## Mg2Hg5Te7 (space group R3m, no. 160)
PET-OMat-S (machine-learned potential) results
frequency of the lowest Γ-point optical mode (negative values denote imaginary frequencies): 14.40 cm-1

## Zn2Ni3In (space group R-3m, no. 166)
PET-OMat-S (machine-learned potential) results
frequency of the lowest Γ-point optical mode (negative values denote imaginary frequencies): -40.59 cm-1